Formula & Case & Theory & Remark & Result \\
\hline
amorphous In-Ga-Zn-O (In:Ga:Zn = 1:3:2) & O atom (neighbours Ga at 1.84 Å (which has 4 O), Ga at 1.93 Å (5 O), Zn at 2.04 Å (5 O)), defect-free, melt-quenched sample 1, broadened by 1 eV, energy scale aligned to the experimental peak of ZnO & r2SCAN with a full core hole & not checked against measurements; a learned potential made the glass & peak cross-section of the O K-edge absorption (1st of 5 peaks) 0.90 Mb; peak cross-section of the O K-edge absorption (2nd of 5 peaks) 0.87 Mb; peak cross-section of the O K-edge absorption (3rd of 5 peaks) 0.76 Mb; peak cross-section of the O K-edge absorption (4th of 5 peaks) 0.72 Mb; peak cross-section of the O K-edge absorption (5th of 5 peaks) 0.51 Mb \\
underdense amorphous InGaZnO4 of density 5.53 g/cm³ & O atom (neighbours Ga at 1.85 Å (which has 4 O), Ga at 1.87 Å (4 O), Zn at 1.96 Å (4 O)), defect-free, melt-quenched sample 4, broadened by 1 eV, energy scale aligned to the experimental peak of ZnO & r2SCAN with half a core hole & not checked against measurements; a learned potential made the glass & peak cross-section of the O K-edge absorption (1st of 3 peaks) 1.22 Mb; peak cross-section of the O K-edge absorption (2nd of 3 peaks) 1.05 Mb; peak cross-section of the O K-edge absorption (3rd of 3 peaks) 0.74 Mb \\